At the HISS level, V_O defect in the interface region of a-SiO2 on a-InGaZnO4, interface model 2 (5.4 Å into the amorphous SiO2 from interface 1, total charge 0, reaction: Si-Si + H2S → Si-SH + H-Si) (remark: one path at one site in one model; an end point may not be fully relaxed; not checked against measurements) shows an IS energy referenced to the separated reactants, neutral site and gas-phase H2S of 0.30 eV, a transition-state energy relative to the isolated neutral site and gas-phase H2S of 2.72 eV and a relative energy of the final state (zero: separated neutral site and H2S gas molecule) of 0.78 eV.